LaZn2Tl2 (No. 139) / r2SCAN meta-GGA / density: 9.51 g/cm³ / energy above competing phases: 61 meV/atom / states at Fermi level: 0.39 per eV per atom
AlSiTe3 (No. 162) / r2SCAN meta-GGA / density-of-states mass of the electrons: 0.75 mₑ / electron mass in the lightest direction: 0.40 mₑ / electron mass in the heaviest direction: 0.44 mₑ / electrons' distance to the next band at their edge: 0.37 eV / density-of-states mass of the holes: 3.28 mₑ / hole mass in the lightest direction: 0.43 mₑ
KI3Cl2 (No. 5) / r2SCAN meta-GGA / electronic permittivity: 4.00
SrP2O6 (No. 14) / r²SCAN+rVV10 / lowest optical vibration at Γ: 48 cm⁻¹ / highest vibration at Γ, with the longitudinal shift: 1341 cm⁻¹
cinnabar (HgS) / r2SCAN meta-GGA / electronic permittivity: 7.65 [measured: electronic permittivity = 7.9 (α, along c)]
BiBr3 (No. 63) / r²SCAN+D4 / net magnetic moment: 0.00 μB per atom
La2ZnO2S2 (No. 137) / r2SCAN meta-GGA / volume: 19.3 Å³ per atom
SrLaGaO4 (No. 107), temperature: 300 / Boltzmann equation in r²SCAN / mean lattice thermal conductivity at 300 K by the Boltzmann equation in r2SCAN: 4.07 W/(m K) / lattice thermal conductivity in r2SCAN at 300 K in the worst direction: 3.85 W/(m K) / ratio of the lattice thermal conductivity in r2SCAN at 300 K in the best direction to that in the worst: 1.1 / mean width of the phonons, as a share of their frequency, in r2SCAN at 300 K: 5.3 % / share of the lattice thermal conductivity that is tunnelling between modes at 300 K by the Boltzmann equation in r2SCAN: 11 %
Hg3HfCl6 (No. 2) / rev-vdW-DF2 / formation energy: -1.25 eV per atom
B1 LiCl / HSE06 hybrid DFT / net magnetic moment: 0.00 μB per atom
ScMgPt2 (No. 225), wavelength: 633, thickness: 10 / GGA-PBEsol / yellowness b*: 21 / chroma C*: 24 / share of sunlight that a flat surface absorbs: 28 % / transmittance of daylight through a film 10 nm thick: 55 % / width of the hyperbolic range of photon energy: 0.00 eV / contrast of the reflectance between polarisations at 633 nm: 0 points
RbOCN (No. 123) / r2SCAN meta-GGA / volume: 18.9 Å³ per atom